Compound & Symmetry & Method & Result \\
\hline
Ba₃Rh₄Cu₂ & No. 12 & r2SCAN meta-GGA & bulk modulus 68 GPa \\
La3In4Ge & I4/mcm & r2SCAN meta-GGA & interband ε2 (3 eV) 10; interband ε2 (5 eV) 9.3 \\
SrScH5 & C2/c & r2SCAN shifted to the HSE06 gap & onset of direct absorption at 1 per μm 3.95 eV; computed onset above band gap 1.38 eV; onset of direct absorption at 10 per μm 4.39 eV; direct absorption at 589 nm 0.00 per μm; efficiency of an ideal solar cell 0.5 μm thick by direct absorption 0.5 % \\
Ba2Ir3O8 & C2/m & HSE06 hybrid DFT & computed band gap 1.39 eV \\
Mg₃Rh₃Zn & No. 65 & r2SCAN meta-GGA & volume 16.2 Å³ per atom \\
Ta₄AuC₂P & No. 187 & r2SCAN meta-GGA & states at the Fermi level 0.36 per eV per atom \\
FeAsP & No. 31 & r2SCAN meta-GGA & electron mass (along c) 0.96 m_e; electron mass (along a) 1.0 m_e; electron mass (along b) 2.7 m_e \\
TiNbF6 & I4/mmm & r2SCAN+U & bulk modulus 94 GPa \\
K₂Sc₂Bi₂O & No. 139 & r2SCAN+rVV10 & nearest neighbours (Sc–O) 2.26 Å; nearest neighbours (Sc–Bi) 3.05 Å; nearest neighbours (K–O) 3.28 Å \\
Ni5Rh5Ir2 & C2/m & r2SCAN meta-GGA & electrons per atom (filled shells, Ni 3d) 8.7; band centre from the Fermi level (filled shells, Ni 3d) -2.11 eV; electrons per atom (filled shells, Rh 4d) 8.2; band centre from the Fermi level (filled shells, Rh 4d) -3.21 eV; electrons per atom (filled shells, Ir 5d) 7.9; band centre from the Fermi level (filled shells, Ir 5d) -3.60 eV \\
PdAg₃ & No. 59 & r2SCAN meta-GGA & reflectance (450 nm) 52 %; reflectance (550 nm) 52 %; reflectance (633 nm) 58 %; reflectance (650 nm) 60 % \\
Cs₃TmY₂Te₆ & No. 12 & r2SCAN+rVV10 & mean electron mass 0.46 electron masses \\
Rb2CdAsH & P21/m & r2SCAN+rVV10 shifted to the HSE06 gap & refractive index at long wavelengths 2.37; electronic permittivity 5.64; refractive index at 589 nm 2.89; birefringence at long wavelengths 0.460; birefringence at 589 nm 0.949; onset of direct absorption at 1 per μm 2.25 eV \\
CrHf3S6 & R-3 & r2SCAN meta-GGA & volume 20.3 Å³ per atom \\
Sr₂PdAl₃ & No. 194 & r2SCAN meta-GGA & states at the Fermi level per eV per atom of its element (Sr 4d) 0.39; states at the Fermi level per eV per atom of its element (Pd 4d) 0.18; states at the Fermi level per eV per atom of its element (Al 3p) 0.40 \\
La₂PbSb & No. 63 & r2SCAN+rVV10 & interband ε2 (0.5 eV) 18; interband ε2 (0.75 eV) 17; interband ε2 (1 eV) 15; interband ε2 (1.25 eV) 13; interband ε2 (1.5 eV) 11; interband ε2 (2 eV) 14 \\
YTaCo₄B₄ & No. 123 & r2SCAN meta-GGA & resistivity times mean free path along worst axis 13.0 ×10⁻¹⁶ Ω m² \\
Rh12Ir3Pt & P4/mmm & r2SCAN meta-GGA & absorption of a small sphere in water (400 to 700 nm) 6.5 μm²/μm³; absorption of a small sphere in water (700 to 1350 nm) 1.5 μm²/μm³ \\
SrYAgTe₃ & No. 11 & r2SCAN+rVV10 & gap slope with pressure -56.1 meV/GPa; computed gap slope with log volume 2.17 eV; computed least direct gap slope with log volume 1.31 eV; hydrostatic bulk modulus 38.7 GPa \\
TlPu3F10 & C2/m & r2SCAN meta-GGA & sizes of spin moments (with spin-orbit coupling, Pu) 4.22 μB; net spin moment (with spin-orbit coupling) 14.55 μB per formula unit \\
BaAg2InTe4 & I-42m & r2SCAN+rVV10 & plasma frequency 2.13 eV; rms Fermi velocity 3.39 ×10⁵ m/s; resistivity times mean free path 43.6 ×10⁻¹⁶ Ω m²; lowest plasma frequency 1.03 eV; highest plasma frequency 2.51 eV; resistivity times mean free path along best axis 32.6 ×10⁻¹⁶ Ω m² \\
ThCoSn & P-62m & r2SCAN meta-GGA & absorption of a small sphere in water (400 to 700 nm) 9.8 μm²/μm³; absorption of a small sphere in water (700 to 1350 nm) 3.1 μm²/μm³ \\
GeI₂O₆F₂ & No. 4 & r2SCAN+rVV10 & energy above hull 0.0 meV/atom; cohesive energy 3.42 eV/atom; density 5.25 g/cm³; formation energy with spin-orbit coupling -1.055 eV/atom \\
Ca5Mg4 & C2/m & r2SCAN meta-GGA & resistivity times mean free path along worst axis 19.4 ×10⁻¹⁶ Ω m² \\
ScZr3Al8 & P3m1 & r2SCAN meta-GGA & colour CIELAB (L*) 79; colour CIELAB (a*) 0.00; colour CIELAB (b*) 2; colour CIELAB (C*) 2 \\
Ta₃VCr₇Al & No. 156 & r2SCAN meta-GGA & interband ε2 (0.5 eV) 68; interband ε2 (0.75 eV) 60; interband ε2 (1 eV) 53; interband ε2 (1.25 eV) 44; interband ε2 (1.5 eV) 37; interband ε2 (2 eV) 34 \\
Rb₂Y₂NpO₆ & No. 12 & r2SCAN shifted to the HSE06 gap & refractive index at long wavelengths 1.76; electronic permittivity 3.10; refractive index at 589 nm 1.79; birefringence at long wavelengths 0.105; birefringence at 589 nm 0.113; Abbe number 44 \\
LiSr₃IrO₆ & No. 15 & r2SCAN meta-GGA & elastic constant (C44) 57.3 GPa; elastic constant (C55) 62.4 GPa; elastic constant (C66) 48.2 GPa; elastic constant (C15) 6.3 GPa; elastic constant (C25) -14.6 GPa; elastic constant (C35) -8.9 GPa \\
Ce2BiON & I-4m2 & r2SCAN meta-GGA & nearest neighbours (Ce–N) 2.30 Å; nearest neighbours (Ce–O) 2.30 Å; nearest neighbours (Ce–Bi) 3.58 Å \\
MgVP₂O₇ & No. 14 & r2SCAN+U shifted to the HSE06 gap & refractive index at long wavelengths 1.66; electronic permittivity 2.77; refractive index at 589 nm 1.68; birefringence at long wavelengths 0.015; birefringence at 589 nm 0.015; Abbe number 68 \\
LaCo2Zn5 & Immm & r2SCAN meta-GGA & plasma frequency 3.73 eV; rms Fermi velocity 4.31 ×10⁵ m/s; resistivity times mean free path 16.3 ×10⁻¹⁶ Ω m²; lowest plasma frequency 2.94 eV; highest plasma frequency 4.68 eV; resistivity times mean free path along best axis 11.0 ×10⁻¹⁶ Ω m² \\
LaZnSn & P63/mmc & r2SCAN meta-GGA & mean Bader charge (La) 1.46 e; mean Bader charge (Zn) -0.45 e; mean Bader charge (Sn) -1.01 e \\